[GGA-PBEsol] InAuNi₂(101̄0) surface [No. 183], 10.2 Å film: surface formation energy = 1.4 J m-2
[HSE] GaCdSbTe(112̄0) surface [No. 160], 4.4 Å film: surface formation energy = 0.3 J m-2
[PET-OMat-S (machine-learned potential)] La2Fe3 [P-3m1], (10-10) surface, 7.0 Å film: surface formation energy = 1.1 J m-2
[GGA-PBEsol] Li₃ClI₂(100) surface [No. 44], 6.4 Å film: surface formation energy = 0.2 J m-2
[r²SCAN] V₃CaO₈(110) surface [No. 12], 9.3 Å film: surface formation energy = 1.0 J m-2
[HSE] LiPoO₂Br(010) surface [No. 11], 8.2 Å film: surface formation energy = 0.3 J m-2
[N12] Cu₂GeS₃(100) surface [No. 44], 5.6 Å film (remark: doubtful: it includes the strain energy of another functional's geometry): surface formation energy = 0.3 J m-2
[GGA-PBEsol] Zn₂AuLaGe(100) surface [No. 107], 8.5 Å film: surface formation energy = 1.2 J m-2
[GGA-PBEsol] HfTa4Nb5 [P4/mmm], (110) surface, 9.3 Å film: surface formation energy = 2.3 J m-2
[HISS] AgAuSr(110) surface [No. 62], 7.9 Å film (remark: doubtful: it includes the strain energy of another functional's geometry): surface formation energy = 0.8 J m-2
[EAM (force field)] Ni₅PdCo(112̄0) surface [No. 160], 5.0 Å film: surface formation energy = 1.9 J m-2
[HSE] AlP(001) surface [No. 136], 15.6 Å film: surface formation energy = 0.9 J m-2